Computed values

r2SCAN predicts that SrMnCO2 (Pmmm) (-1% uniaxial strain along [100]) has a DOS near EF (about ±0.4 eV) of 0.157 states/eV per atom and a largest local magnetic moment (spin contribution) of 2.552 μB.

PBEsol gives Mo₆YS₈ (No. 148) (remark: doubtful) a DOS near EF (about ±0.4 eV) of 0.275 states/eV per atom.

PBE gives VSiC₂ (No. 156) a DOS near EF (about ±0.4 eV) of 0.505 states/eV per atom.

PBEsol gives NbTa₅N₆ (No. 8) (remark: doubtful) a DOS near EF (about ±0.4 eV) of 0.113 states/eV per atom.

PBE predicts that Co₇Zr₄Ge₆ (No. 229) (+3.6% (111) biaxial strain) has a DOS near EF (about ±0.4 eV) of 0.615 states/eV per atom, an E_strained − E_unstrained of 37.44 meV per atom and a mean biaxial stress (tension positive) of 10.66 GPa.

r2SCAN gives Hf3Nb5C2N6 (Amm2) (+1% biaxial strain in the (001) plane) a DOS near EF (about ±0.4 eV) of 0.320 states/eV per atom and a mean biaxial stress (tension positive) of 5.394 GPa.

PBEsol predicts that Al₄Ni₁₅Ge (No. 123) (+1.5% shear, axes [110] and [001]) (remark: doubtful) has a DOS near EF (about ±0.4 eV) of 0.858 states/eV per atom.

PBEsol gives FeCo (No. 227) a DOS near EF (about ±0.4 eV) of 1.237 states/eV per atom, a spin polarization near the Fermi level of -45.20 % and a largest local magnetic moment (spin contribution) of 2.484 μB. In experiments on FeCo (Pm-3m), the ordered moment is 2.9 μB (for Fe).

GFN1-xTB (tight binding) predicts that ReNb₃S₄Se₄ (No. 156) has a DOS near EF (about ±0.4 eV) of 0.934 states/eV per atom.

PBEsol gives Ti₂Hf₃Ge₃ (No. 193) a DOS near EF (about ±0.4 eV) of 0.553 states/eV per atom.

r2SCAN predicts that SnSi₁₁ (No. 21) (P = 3 GPa) has a DOS near EF (about ±0.4 eV) of 0.335 states/eV per atom.

PBE predicts that RhRu₁₁ (No. 25) has a DOS near EF (about ±0.4 eV) of 0.883 states/eV per atom.

r2SCAN gives Pt₂VSi₃ (No. 26) (-1.2% (001) biaxial strain) a DOS near EF (about ±0.4 eV) of 0.315 states/eV per atom, an E_strained − E_unstrained of 5.024 meV per atom and a mean biaxial stress (tension positive) of -4.733 GPa.

PBE+D3 gives GaB₁₂C₂ (No. 166) ([0001] axis strained uniaxially by -2.4%) (remark: doubtful: the average over energy may be far from the value at the Fermi level itself, and can even change the other way) a DOS near EF (about ±0.4 eV) of 0.124 states/eV per atom.

r2SCAN+D3(BJ) gives InB₆As₇ (No. 42) a DOS near EF (about ±0.4 eV) of 0.074 states/eV per atom.

r2SCAN+D3(BJ) gives ReMo₃S₈ (No. 25) (+0.8% (010) biaxial strain) a DOS near EF (about ±0.4 eV) of 0.283 states/eV per atom, an E_strained − E_unstrained of 1.450 meV per atom and a mean biaxial stress (tension positive) of 1.662 GPa.

LDA gives Mo5CrN6 (C2/m) (-2% biaxial strain in the (001) plane) a DOS near EF (about ±0.4 eV) of 0.547 states/eV per atom.

LAK gives W₃Ti₂ZrN₆ (No. 156) a DOS near EF (about ±0.4 eV) of 0.380 states/eV per atom.

r2SCAN predicts that ordered W₀.₆Mo₀.₄Si₂ (No. 69) ([100] axis strained uniaxially by +3%) has a DOS near EF (about ±0.4 eV) of 0.096 states/eV per atom.

PBE predicts that Ir₂RuWO₈ (No. 65) has a DOS near EF (about ±0.4 eV) of 0.399 states/eV per atom.

AM05 predicts that Fe₂BaS₃ (No. 63) (+4.5% shear, axes [100] and [001]) has a DOS near EF (about ±0.4 eV) of 0.627 states/eV per atom.

SCAN gives Ag3AsO4 (P-43n) a DOS near EF (about ±0.4 eV) of 0.270 states/eV per atom.

vdW-DF-cx gives TaSnPt2Te8 (P2/m) (+1.5% biaxial strain in the (001) plane, other dimensions held) a DOS near EF (about ±0.4 eV) of 0.568 states/eV per atom.

PBEsol predicts that Sn₅Li₂ (No. 127) (remark: doubtful: the k-mesh, or the interpolation on it, may be too coarse) has a DOS near EF (about ±0.4 eV) of 0.332 states/eV per atom.